DFT results

formula  functional  remark  result
body-centered cubic Nb (110)/rhombohedral RbIO3 (11-20) interface  r²SCAN+rVV10 with HSE06 band edges  this method failed a lab check: a barrier's change between two metals on one substrate  n-type Schottky barrier height 1.49 eV; p-type Schottky barrier height 2.10 eV
Cu3Au (111) bonded to paratellurite-type TeO2 (100)  r²SCAN+rVV10 with HSE06 band edges  -  n-type Schottky barrier height 1.77 eV
hexagonal MoC (10-11)/tetragonal SnO (001) interface  r²SCAN+rVV10 with HSE06 band edges  this method failed a lab check: a barrier's change between two metals on one substrate  n-type Schottky barrier height -0.220 eV; p-type Schottky barrier height 0.463 eV
hexagonal Zr3Al3C5 (0001)/orthorhombic GeSe (100) interface  r²SCAN+rVV10 with HSE06 band edges  this method failed a lab check: a barrier's change between two metals on one substrate  n-type Schottky barrier height 0.0817 eV; p-type Schottky barrier height 1.25 eV
Ga on AlSb(110)  r²SCAN with HSE06 band edges  this method failed a lab check: a barrier's change between two contacts on one III–V crystal; this method failed a lab check: a barrier's change between two nitrides or other such compounds on Si or Ge  n-type Schottky barrier height 1.09 eV; p-type Schottky barrier height 0.484 eV
Cu3Au-type HfIr3 (100)/orthorhombic antiperovskite Ba3GeO (010) interface  r²SCAN+rVV10 with HSE06 band edges  this method failed a lab check: a barrier's change between two metals on one substrate  n-type Schottky barrier height 1.05 eV; p-type Schottky barrier height -0.468 eV
cubic YPd3 (100)/orthorhombic CaH2 (001) interface  r²SCAN+rVV10 with HSE06 band edges  this method failed a lab check: a barrier's change between two metals on one substrate  n-type Schottky barrier height 1.37 eV; p-type Schottky barrier height 2.76 eV
ZrSiSe/monolayer ZrSe3 contact  r²SCAN+rVV10 with HSE06 band edges  this method failed a lab check: a barrier's change between two contacts, against spectra  n-type Schottky barrier height 0.402 eV; p-type Schottky barrier height 0.822 eV
cubic ZrN (100)/orthorhombic CdP2 (010) interface  r²SCAN+rVV10 with HSE06 band edges  this method failed a lab check: a barrier's change between two metals on one substrate  n-type Schottky barrier height 0.917 eV; p-type Schottky barrier height 1.20 eV
amorphous Al0.5P0.5O1.45N0.36 on GaN  r²SCAN with hybrid band edges  a learned potential made the glass; this method failed a lab check: barrier for electrons  conduction-band offset (Al0.5P0.5O1.45N0.36 minus GaN) 3.42 eV
hexagonal Pr (0001)/palmierite-type Ba3V2O8 (0001) interface  r²SCAN+rVV10 with HSE06 band edges  this method failed a lab check: a barrier's change between two metals on one substrate; 4f levels left out  n-type Schottky barrier height 0.485 eV; p-type Schottky barrier height 4.86 eV
cubic Laves phase LuIr2 (110)/cubic CdS (110) interface  r²SCAN+rVV10 with HSE06 band edges  this method failed a lab check: a barrier's change between two metals on one substrate  n-type Schottky barrier height 0.363 eV; p-type Schottky barrier height 1.75 eV
tetragonal Pt2Si (100)/tetragonal InGaAs2 (100) [zincblende (110)] interface  r²SCAN+rVV10 with HSE06 band edges  this method failed a lab check: a barrier's change between two metals on one substrate  n-type Schottky barrier height -0.00207 eV; p-type Schottky barrier height 0.561 eV
InAs (001) contacted by Ga  r²SCAN with HSE06 band edges  this method failed a lab check: a barrier's change between two contacts on one III–V crystal; this method failed a lab check: a barrier's change between two nitrides or other such compounds on Si or Ge  n-type Schottky barrier height -0.308 eV; p-type Schottky barrier height 0.557 eV
hexagonal Mg (10-10)/orthorhombic AlGaN2 (010) [wurtzite (10-10)] interface  r²SCAN+rVV10 with HSE06 band edges  this method failed a lab check: a barrier's change between two metals on one substrate  n-type Schottky barrier height 2.22 eV; p-type Schottky barrier height 2.17 eV
Os (0001)/monolayer MoSSe (Se side down) contact  r²SCAN+rVV10 with HSE06 band edges  this method failed a lab check: a barrier's change between two contacts, against spectra  n-type Schottky barrier height 0.955 eV; p-type Schottky barrier height 0.992 eV
Pd (001) bonded to Al2O3 (100) (β-gallia type)  r²SCAN+rVV10 with HSE06 band edges  -  n-type Schottky barrier height 3.11 eV
VS2/monolayer α-In2Se3 (octahedral In down) contact  r²SCAN+rVV10 with HSE06 band edges  this method failed a lab check: a barrier's change between two contacts, against spectra  n-type Schottky barrier height 0.206 eV; p-type Schottky barrier height 1.33 eV
B1 NdSb (100)/orthorhombic Ag2BaSnSe4 (001) interface  r²SCAN+rVV10 with HSE06 band edges  this method failed a lab check: a barrier's change between two metals on one substrate; 4f levels left out  n-type Schottky barrier height 0.964 eV; p-type Schottky barrier height -0.0915 eV
TiSi2 (001) [Fddd]/InSe (0001) [P-6m2] interface  r²SCAN+rVV10 with HSE06 band edges  this method failed a lab check: a barrier's change between two metals on one substrate  n-type Schottky barrier height -0.144 eV; p-type Schottky barrier height 1.24 eV
cubic MgPd (110)/monoclinic As2Se3 (010) interface  r²SCAN+rVV10 with HSE06 band edges  this method failed a lab check: a barrier's change between two metals on one substrate  n-type Schottky barrier height 1.19 eV; p-type Schottky barrier height 0.771 eV
Pd (111) bonded to In2O3 (110) (bixbyite type)  r²SCAN+rVV10 with HSE06 band edges  -  n-type Schottky barrier height 0.252 eV
Im-3m Nb(110) on Pnma TaVO5(100)  r²SCAN+rVV10 with HSE06 band edges  this method failed a lab check: a barrier's change between two metals on one substrate  n-type Schottky barrier height 0.0916 eV; p-type Schottky barrier height 3.41 eV
hexagonal Ru (0001)/t-ZrO2 (101) interface  r²SCAN+rVV10 with HSE06 band edges  this method failed a lab check: a barrier's change between two metals on one substrate  n-type Schottky barrier height 1.90 eV; p-type Schottky barrier height 3.79 eV